DFT results

* ordered Ge0.75Sn0.25 [P2_1/m]: DFT (r2SCAN) near-Fermi-level density of states (DOS, window half-width ≈ 0.2 eV) 0.094 states/eV per atom